low-density a-InGaZnO₄ (ρ = 4.75 g/cm³), In atom (bonded to 4 O; 3.19 Å from the defect) at an O vacancy (charge 0; the missing O was bonded to 1 In and 1 Ga; nearest metals In at 1.6 Å, Ga at 1.6 Å, In at 3.2 Å, Zn at 3.6 Å and Ga at 3.8 Å)
functional: r²SCAN
remark: not checked against measurements; a learned potential made the glass; with the core hole its sign may differ
initial-state In 1s core-level shift (CLS) from the mean In binding energy in the defect-free film: 0.16 eV
initial-state In 1s core-level binding energy shift relative to the same atom in the defect-free structure: -0.01 eV